Computed values

DFT-PBEsol gives Ta3CN2 (C2/m, monoclinic) a volume of 10.7 Å³ per atom.